DFT-r2SCAN predicts that Hf2SnO6 (P21/c) has an E_f of -3.12 eV per atom.
DFT-r2SCAN predicts that rhombohedral La3CaAs3 (R3c) has an E_f of -1.50 eV per atom.
DFT-r2SCAN gives TiNb2WC4 (P3m1) an E_f of -0.57 eV per atom.
DFT-PBE gives BT8 Si an E_f of 0.16 eV per atom.
DFT-r2SCAN predicts that BaRh6Bi4 (P-6m2) has an E_f of -0.21 eV per atom.
DFT-r2SCAN gives orthorhombic HfAuKTe3 (Cmcm) an E_f of -0.84 eV per atom.
DFT-r2SCAN predicts that orthorhombic Ag3PS4 (Pmn2_1) has an E_f of -0.27 eV per atom.
r2SCAN+rVV10 gives tetragonal TlMn2AsTe (P4/nmm) an E_f of -0.39 eV per atom.
rev-vdW-DF2 predicts that orthorhombic LuSCl (Pmmn) has an E_f of -2.25 eV per atom.
r2SCAN+rVV10 predicts that monoclinic Mo2RbBr4Cl3 (P2/c) has an E_f of -1.22 eV per atom.
When Mg(ClO4)2·2H2O (C2/m) is measured, the formation enthalpy is -291.3 kcal/mol for Mg(ClO4)2(H2O)2 (298 K). r2SCAN+D3 predicts that monoclinic Mg(ClO4)2·2H2O (C2/m) has an E_f of -0.77 eV per atom.
DFT-r2SCAN gives trigonal LuNd2Li3S6 (P-3m1) an E_f of -2.04 eV per atom.
DFT-PBE gives tetragonal Zn2BaGe4 (I4/mmm) an E_f of -0.17 eV per atom.
DFT-PBE predicts that hexagonal Rh3Te (P6_3/mmc) has an E_f of 0.03 eV per atom.
DFT-HSE06 predicts that orthorhombic TaSrKO4 (Cmcm) has an E_f of -2.78 eV per atom.
DFT-r2SCAN gives hexagonal Al3PtLu2 (P6_3/mmc) an E_f of -0.87 eV per atom.
DFT-PBE gives rhombohedral SnPbS2 (R-3m) an E_f of -0.48 eV per atom.
DFT-r2SCAN predicts that hexagonal CdLi2Si (P6_3/mmc) has an E_f of -0.25 eV per atom.
DFT-r2SCAN predicts that rhombohedral Fe7LaBa (R-3m) has an E_f of 0.32 eV per atom.
DFT-r2SCAN predicts that antiperovskite AlGd3C has an E_f of -0.39 eV per atom.
DFT-r2SCAN gives ZrBi (P63/mmc) an E_f of -0.43 eV per atom.
r2SCAN+U gives triclinic FeLi4O5 (P-1) an E_f of -1.70 eV per atom.
DFT-PBE gives Ta4Nb2Si2B (Amm2) an E_f of -0.49 eV per atom.
In the lab, MnTe (P63/mmc) shows a formation enthalpy of -0.5633 eV/atom (298 K). DFT-r2SCAN gives wurtzite MnTe an E_f of -0.58 eV per atom.
DFT-r2SCAN predicts that orthorhombic FeLuLa2O6 (Cmc2_1) has an E_f of -3.23 eV per atom.
DFT-r2SCAN predicts that tetragonal UThSb2N2 (P4/nmm) has an E_f of -1.33 eV per atom.
DFT-r2SCAN predicts that cubic InTm3B (Pm-3m) has an E_f of -0.43 eV per atom.
r2SCAN+U predicts that tetragonal OsCr2O6 (P4_2/mnm) has an E_f of -1.86 eV per atom.
DFT-HSE06 gives orthorhombic CdNa2O2 (Pna2_1) an E_f of -1.16 eV per atom.
DFT-r2SCAN predicts that Lu2PdP2 (P63/mmc) has an E_f of -1.46 eV per atom.
DFT-r2SCAN predicts that cubic KCs2Sb (F-43m) has an E_f of -0.54 eV per atom.
DFT-PBE gives tetragonal NdTeCl (P4/nmm) an E_f of -1.84 eV per atom.